CaAs2O6 (P-31m), Cl on O's site; DD-RSH-CAM (remark: further charges may be stable); trap level Et − Ev (+1/-1): 6.08 eV; trap depth Ec − Et (+1/-1): 1.59 eV